DFT results

ordered Sr<sub>1.5</sub>Ca<sub>0.5</sub>ZnWO<sub>6</sub> (space group P1)
functional: LDA
average distance between Ca and its 8 nearest neighbours: 2.522 Å